{"compound": "α-cristobalite SiO2(101) slab bearing 4.9 NH2 per square nanometer of surface", "system": "band of the wag of CH2 bonded to C and N (mixed with the umbrella of CH3 bonded to C; 3 modes per cell) at the reacting site after the step N-H* + Hf(NEtMe)4 → N-Hf(NEtMe)3* + HNEtMe, lateral cell size 1.6 nm²", "method": "PBEsol", "remark": "not checked against measurements; one of several forms of this termination; the product may have lower forms; rough, from few k-points", "infrared intensity (per cell, summed over both in-plane directions) [km/mol]": 37}
{"compound": "clean Si(001)-(2×1) surface", "system": "band of the wag of SiH2 bonded to two Si (one mode per cell) at the reacting site after the step SiH2(g) → SiH2* (at the two atoms of one dimer (bare Si and bare Si)), lateral cell size 2.4 nm²", "method": "PBEsol", "remark": "not checked against measurements; the product may have lower forms; rough, from few k-points", "infrared intensity (per cell, summed over both in-plane directions) [km/mol]": 16}